At the r2SCAN+D3(BJ) level, V substituting for Zr (next to 4 S and 2 Te) in Hf2Zr2S7Te (space group Pm) (1 in 4) shows a lattice constant a of 6.350 Å, a lattice constant b of 3.620 Å, a lattice constant c of 12.16 Å, a mean distance from the doped site to its 6 nearest neighbours of 2.557 Å and a change in volume per atom of -2.215 %.
At the DFT-PBEsol level, the (1 0 1) surface plane of theta-Al2Cu (7.5 Å thin film) shows a density of states within about 0.2 eV of the Fermi level of 0.332 states/eV per atom.
According to HISS, the Cu_Hg defect in CdHg2S3 (space group Cmc2_1) (on 1 of 12 sublattice sites) has a largest spin moment on one atom of 0.504 μB.
At the BEEF-vdW level, the (1 0 0) surface plane of PrRu2P2 (space group I4/mmm) (8.1 Å thin film) (remark: doubtful) shows a density of states within about 0.2 eV of the Fermi level of 1.724 states/eV per atom.
At the DFT (LDA) level, the (1 0 1) surface plane of Sc2Cu2Bi (space group P4/mbm) (10.0 Å thin film) (remark: doubtful: it includes the strain energy of another functional's geometry) shows a surface energy of 1.55 J/m2.
According to r2SCAN+D3(BJ)-ATM, the (11-20) surface plane of LaAu2ZnGa2 (space group P-3m1) (6.6 Å thin film) has a surface energy of 1.21 J/m2.
According to vdW-DF-cx, ZrIrAs (space group Imm2) has a density of states within about 0.2 eV of the Fermi level of 0.390 states/eV per atom.
At the MS-B86bl level, a vanadium dopant on a Mo site in Ta3W2Mo (space group P3m1) (on 1 of 6 sublattice sites) shows a density of states within about 0.4 eV of the Fermi level of 0.781 states/eV per atom.
According to DFT-HSE06, Sc substituting for Cu in delafossite YCuO2 (space group R-3m) (1 in 7) has a theoretical widest gap near the Fermi level of 2.035 eV and a theoretical gap between filled and empty levels of 1.340 eV. In experiments on undoped YCuO2 (phase not stated), the optical gap is 3.5 eV.
At the MACE-MPA-0+D3(BJ) (machine-learned potential) level, Ag2CdSiTe4 (space group I-42m) shows a shear modulus (Hill average) of 10.56 GPa, a Young's modulus (Hill average) of 29.34 GPa, an elastic constant C11 of 52.53 GPa, an elastic constant C12 of 40.41 GPa, an elastic constant C13 of 39.34 GPa and an elastic constant C33 of 51.26 GPa.
At the PBEsol+DMFT level, Zr6VTe2 (space group P-62m) shows a largest lasting moment of a d shell in the paramagnet of 0.264 μB and a largest instantaneous moment of a d shell of 1.928 μB.
According to optB88-vdW, the (0 1 0) surface plane of Ta5Pd (space group Cmmm) (20.2 Å thin film) has a theoretical band gap of 0.00 eV.
According to SCAN+rVV10, Zn4SiGe3O12 (space group R3) has a mean electron mass of 0.27 m_e.
At the DFT-PBEsol level, the (0 1 0) surface plane of Rb2LiAs (space group Cmcm) (8.2 Å thin film) shows a surface energy of 0.39 J/m2.
According to HISS, Ga3Al5As6Sb2 (space group Cm) has a theoretical widest gap near the Fermi level of 1.020 eV and a theoretical gap between filled and empty levels of 1.020 eV.
At the DFT-r2SCAN level, the (0 0 1) surface plane of Na2Li2HfO4 (space group C2/m) (18.4 Å thin film) (remark: doubtful: two programs disagree under PBEsol) shows a theoretical band gap of 3.58 eV.